Cl-precovered (10.3 atoms/nm²), Si-terminated C54-TiSi2(111) with adsorbed TiI4, 1.36 nm² cell / rev-vdW-DF2 (remark: the surface itself rearranges; the layer rearranges into a lower form than its reference; it may split as it lands; the layer has a lower arrangement that the search missed; may include a further rebuilding of the surface) / maximum Ti–I bond distance in the adsorbate 2.56 Å